Calculations on a Ge vacancy near the interface of pseudomorphic Si0.75Ge0.25 on Si(001) (2.1 Å into the Si0.75Ge0.25 from interface 1, at a site bonded to 4 Si) with TASK (remark: one site in one model; one charge is only metastable; a nearby site is lower; a lower state of another sort isn't counted; the same calculation in HSE06 missed its lab check) yield a +2/+1 trap level above the Si0.75Ge0.25 valence band edge of -0.33 eV and a +1/0 trap level above the Si0.75Ge0.25 valence band edge of -0.29 eV.
Calculations on a Si dangling bond (backed by two Si and one Ge) near the interface of nitrided SiO2 on Si0.75Ge0.25(110) strained to Si (0.7 Å into the Si0.75Ge0.25 from interface 1) with HISS (remark: one site in one model; one charge is only metastable; the same calculation in HSE06 failed its lab check on Si and SiC) yield a +1/0 trap level above the Si0.75Ge0.25 valence band edge of -0.05 eV.
Calculations on a Si dangling bond (back-bonded to one Ge, one O and one Si) with added S near the interface between HfO2/SiO2 and Si0.75Ge0.25(001) strained to the Si lattice (0.6 Å into Si0.75Ge0.25 from interface 1 (top (001) face of Si0.75Ge0.25, in contact with SiO2)) with TASK (remark: one site in one model; a metastable level in HSE06; a lower structure may be missing; the same calculation in HSE06 missed its lab check) yield a 0/-1 trap level above the Si0.75Ge0.25 valence band edge of 0.04 eV.